Computed values

r²SCAN+rVV10 predicts that tetragonal TmVTeO6 in P-42_1m has a density of 6.41 g/cm³ and an energy above competing phases of 76 meV/atom.

PBE gives rhombohedral TaNbC2 in R-3m a density of 11.00 g/cm³, an energy above competing phases of 7 meV/atom, a cohesive energy of 8.29 eV/atom and a states at Fermi level of 0.35 per eV per atom.